Calculated properties

triclinic Ag₆Mo₁₀O₃₃ (P1̄, #2), F_O, 2i site at (0.11, 0.67, 0.02); HSE06 (remark: further charges may be stable); charge-state transition level (+/0) referenced to the VBM 2.64 eV; charge-state transition level (+/0) under the CBM 0.47 eV
triclinic LiGeSe₂ (P1̄, #2), As_Se, 2i site at (0.29, 0.78, 0.4); r2SCAN with HSE06 band edges (remark: further charges may be stable); charge-state transition level (0/-) referenced to the VBM 0.91 eV; charge-state transition level (0/-) under the CBM 1.15 eV